Simulation summary

At the r²SCAN level, interstitial O (O$_{\mathrm{i}}$) in cubic CdZn$_3$Se$_4$ [P-43m] shows a binding energy of an extra oxygen atom to the host lattice of -0.11 eV, an excess volume of the cell with one added O atom over the pristine cell of 11.1 Å3 and a net cell magnetic moment change ΔM for one added O atom of 0.00 μ_B. According to r²SCAN, interstitial O (O$_{\mathrm{i}}$) in hexagonal pentatitanium trisilicide has a binding energy of an extra oxygen atom to the host lattice of 5.74 eV, an excess volume of the cell with one added O atom over the pristine cell of -2.8 Å3 and a net cell magnetic moment change ΔM for one added O atom of 0.00 μ_B. According to r²SCAN+rVV10, interstitial O (O$_{\mathrm{i}}$) in monoclinic Na$_2$CdGe$_2$Se$_6$ [Cc] has a binding energy of an extra oxygen atom to the host lattice of 0.92 eV, an excess volume of the cell with one added O atom over the pristine cell of 4.0 Å3 and a net cell magnetic moment change ΔM for one added O atom of 0.00 μ_B. At the r²SCAN level, interstitial O in Hf5ZrN5 [C2/m] (remark: with one N atom pushed out of its site, with the framework broken) shows a binding energy of an extra oxygen atom to the host lattice of 4.64 eV.